| Formula | Case | Theory | Remark | Electronic dielectric constant along a | High-frequency relative permittivity ε$_{∞}$ in the b direction | ε$_{∞}$ (E ∥ c) |
|---|---|---|---|---|---|---|
| Ruddlesden-Popper Sr2TiO4 with 2 La for Sr and 2 Na for Sr in 4 formula units | lowest arrangement found, stress-free, space group Cmm2, the ideal Ruddlesden-Popper cell's axes a ≤ b | DFT (LDA) | the same calculation in PBEsol on the r2SCAN+rVV10 structure missed its lab check | 5.10 | 5.10 | 4.66 |
| perovskite-structured GdScO$_{3}$ | (001)-oriented film under -2% biaxial strain, space group P21/m, pseudocubic setting with a ≤ b | DFT (LDA) | the same calculation in PBEsol on the r2SCAN+rVV10 structure missed its lab check | 4.98 | 4.69 | 4.97 |